Computed values

* B20 NiSi (space group P213), -4.5% uniaxial strain along [111], other dimensions held: DFT (PBE) (remark: doubtful: the k-mesh, or the interpolation on it, may be too coarse) DOS within ~0.2 eV of E$_F$ 0.323 states/eV per atom
* MgCdZnO$_3$ (space group P$\bar{3}$m1, #164), -2% biaxial strain in the (11-20) plane: hybrid DFT (HSE06) calculated E$_g$ (direct) 2.671 eV